* hydroxylated α-Al2O3(0001) slab carrying 15.3 bridging OH groups per square nanometer of surface, P atom (in a molecule with no bond to the surface; bonded to 3 O and C) of intact adsorbed BuPO3H2, adsorbed at an areal density of 0.73/nm²: r2SCAN ΔSCF on r2SCAN+rVV10 geometries (remark: its lab check passed, but had no case like this) core-level P 2p3/2 binding energy (from the vacuum level of the adsorbate-free surface, calibrated to one measured line) 137.56 eV